According to SevenNet-0 (machine-learned potential), Mg2RuInGa2 (C2/m) (remark: doubtful: the cell and its end members may not have kept one structure) has an energy of mixing ΔE_mix (reference states: Mg₂RuGa₃ and Mg₂RuIn₃, both in space group R3̄m) of 17.36 meV per atom.
According to OFR2, Mg2RuIn2Ga (C2/m) (remark: doubtful: the cell and its end members may not have kept one structure) has an energy of mixing ΔE_mix (reference states: Mg₂RuGa₃ and Mg₂RuIn₃, both in space group R3̄m) of 19.50 meV per atom.